Simulation summary

Within PET-MAD-S 1.6+D3(BJ) (machine-learned potential), BaCa2Bi2 (space group P-3m1) is found to have a heat of formation of -1.15 eV/atom.

Within HISS, Al1 La1 Y1 Zn1 (space group F-43m, no. 216) is found to have a bulk modulus B_0 of 58 GPa.